DFT results

crystal; symmetry; method; result
tetragonal CaPt₂Sc₂; I4/mmm, No. 139; r2SCAN; "D(E_F) with spin-orbit interaction 0.57 per eV per atom; cohesive energy with SOC 5.15 eV atom⁻¹"
K2NaAlBi2; Ibam; r2SCAN shifted to the HSE06 gap + spin-orbit coupling; "n_a(589 nm) 3.14; n_b(589 nm) 3.26; n_c(589 nm) 3.77"
orthorhombic Pt₂S₂Sc₇; Imm2, No. 44; r2SCAN; formation energy per atom -1.31 eV atom⁻¹
tetragonal AuCuO₂; I4₁22, No. 98; r2SCAN; cell volume per atom 12.8 Å3/atom